{"compound": "ordered Hf0.5Zr0.5O2", "space_group": "Pc, #7", "system": "Y at the Hf position (YHf), polar orthorhombic phase, Hf and Zr in alternate (001) planes, charge +1, spin 1, about C1 symmetry, nucleus: Zr with 7 O at 2.06 to 2.24 Å, 4.21 Å from the atom with the most spin", "method": "HSE06", "remark": "a lower, rearranged state exists; the defect's images may have set the spin's place; the isotropic part is numerically unsure by about 3 MHz; the isotropic part lacks core polarization", "⁹¹Zr Fermi contact term A_iso [MHz]": 6.72}
{"compound": "monoclinic ZrO2", "system": "defect pair of Cl at the O position and F at the O position (ClO–FO), charge +1, spin 1/2, on the O site with 3 Zr at a mean 2.09 Å and the O site with 3 Zr at a mean 2.09 Å, about C1 symmetry, nucleus: Zr with 7 O at 2.05 to 2.28 Å, 3.18 Å from the atom with the most spin", "method": "DD-PBE0 on HSE06 geometries", "remark": "hardly checked against measurements for such a metal; much of the isotropic part may be the PAW potential's error; the isotropic part is numerically unsure by about 3 MHz; the orbital term is left out, and may be large; the isotropic part lacks core polarization", "⁹¹Zr Fermi contact term A_iso [MHz]": 21.4}